Calculated properties

[RPBE-D3//r2SCAN+rVV10] N2O/Si(100)-(2×1) with OH and H on opposite ends of each dimer and every OH on the same side of the row, coverage 0.85 per nm², reacted: split into N2 (unbound) and O (on Si), 1 N-O bond opened (remark: not checked against measurements; other products may be lower): reactive adsorption energy from the gas (negative if exothermic) = -4.40 eV